Calculated properties

compound & theory & remark & log10 of the desorption rate constant in s⁻¹ at 200 °C & log10 of the desorption rate constant in s⁻¹ at 300 °C & log10 of the desorption rate constant in s⁻¹ at 400 °C \\
\hline
BH₂Cl* on Mo(321) & detailed balance with unit sticking on optB88-vdW//rev-vdW-DF2 & the same calculation in rev-vdW-DF2 missed its lab check on binding energies; some starts fell apart, so it may be short-lived & -9.4 & -4.8 & -1.6 \\
c-C(CHCH₃)CHCHCHCH/Rh(211) & detailed balance with unit sticking on optB88-vdW//rev-vdW-DF2 & the same calculation in rev-vdW-DF2 missed its lab check on binding energies & -18.7 & -12.2 & -7.6 \\
cyclo[C(CH2CH3)CH2CH2CH2CH2CH] adsorbed on Ru(0001) & detailed balance with unit sticking on rev-vdW-DF2 & this method missed its lab check on binding energies & 1.2 & 4.1 & 6.2 \\
SiI2 adsorbed on Si-terminated tetragonal MoSi2(112) & detailed balance with unit sticking on r2SCAN+rVV10//rev-vdW-DF2 & the same calculation in rev-vdW-DF2 missed its lab check on binding energies; a pose with a barely broken bond is lower; some starts fell apart, so it may be short-lived & -10.5 & -5.7 & -2.3 \\